Crystal & Symmetry & System & Functional & Remark & Result & expt. \\
\hline
CdIn2Se2Te2 & C2, No. 5 & -3% uniaxial strain along [100] & PBEsol+D3(BJ) & - & theoretical Eg (direct) 0.445 eV & - \\
stannite-type Cu2CoSnS4 & - & - & SCAN & not the ground state & electronic density of states near the Fermi level (within about 0.2 eV) 0.097 states/eV per atom; DOS spin polarization near EF 4.29 %; max. atomic spin moment ms 2.132 Bohr magnetons & - \\
Co3Sn2 & R-3m, No. 166 & +3% biaxial strain in the (0001) plane & DFT-PBEsol & - & net magnetization 0.27 μB/atom & - \\
ordered Ge0.5Si0.5O2 & I-4, No. 82 & - & rigid-ion Morse (force field) & doubtful & volume per atom 18.9 Å³ per atom & - \\
Ge3Si3N8 & P-6 & - & HSE06@PBE & - & theoretical electronic band gap 4.61 eV & - \\
GeSi3O8 & P2/m & +2% biaxial strain in the (010) plane, other dimensions held & DFT-PBEsol & - & electron effective mass m* 0.42 m0 & - \\
C & Fd-3m, No. 227 & +1% biaxial strain in the (111) plane, other dimensions held & non-SCC DFTB (tight binding) & - & E(ε) − E(0) 4.710 meV per atom; ⟨σ∥⟩ (tension positive) 12.93 GPa & - \\
ordered HgSe0.75Te0.25 & Pmm2, No. 25 & - & DFT-r2SCAN & - & compression modulus 47 GPa & - \\
RuNbO4 & Cmmm, No. 65 & +1.2% uniaxial strain along [100] & DFT (LDA) & - & volume per atom 10.9 Å³ per atom & - \\
CdZn5O6 & Pmm2, No. 25 & - & DFT-PBE & - & volume per atom 13.1 Å³ per atom & - \\
KAgIn2Se4 & I-4, No. 82 & - & SevenNet-l3i5 (machine-learned potential) & - & volume per atom 32.6 Å³ per atom & - \\
FePO3 & R3m, No. 160 & -1.5% biaxial strain in the (0001) plane & PBE+U & - & theoretical electronic band gap 1.60 eV & - \\
CoPt2Ni & Pmmm, No. 47 & +3% biaxial strain in the (100) plane, other dimensions held & revPBE & - & net magnetization 0.85 μB/atom & - \\
Pd6AlBi & P4/mmm, No. 123 & -1.5% uniaxial strain along [001] & DFT-PBEsol & - & volume per atom 15.5 Å³ per atom & - \\
GeBiSbSe4 & - & 2D form, -1.2% biaxial strain in its plane & DFT (LDA) & doubtful: the gap is so narrow that the bands may be crossed or inverted & theoretical electronic band gap 0.10 eV & - \\
InVSi2S2 & P4mm, No. 99 & - & DFT-PBE & - & calculated density 4.709 g/cc; mean NN distance 2.548 Å; lattice constant a 3.479 Å; lattice parameter c 8.336 Å; mean distance between the indium site and the 9 closest atoms 2.922 Å & - \\
WMo3Te8 & P-6m2 & - & DFT-HSE06 & - & theoretical Eg (direct) 1.428 eV & - \\
Ga6P3As2Sb & Cm, No. 8 & -1% biaxial strain in the (010) plane & BLYP+D3 & - & E(ε) − E(0) 1.972 meV per atom; ⟨σ∥⟩ (tension positive) -1.402 GPa & - \\
HfSiO4 & P2, No. 3 & +1.5% shear strain between [001] and [010] & HSE06@PBE & - & theoretical Eg (direct) 6.483 eV & - \\
rock-salt KBr & Fm-3m & - & DFT-r2SCAN & - & heat of formation -2.08 eV atom⁻¹ & formation enthalpy -393.8 kJ/mol (B1, 298.15 K) \\
NbReS4 & P-6m2, No. 187 & at 1 GPa & rev-vdW-DF2 & - & volume per atom 18.0 Å³ per atom & - \\
L12 Au3Ni & Pm-3m & at 4 GPa & PET-OMat-S (machine-learned potential) & - & lowest ω_opt(Γ) (< 0 if imaginary) 85.65 1/cm & - \\
HgSiNSb & P3m1, No. 156 & - & DFT-PBE & without LO-TO splitting & highest Γ-point phonon frequency 818 1/cm & - \\
ordered Na0.25Li1.75O & R-3m, No. 166 & - & PBE0@PBE & - & theoretical Eg (direct) 4.646 eV & - \\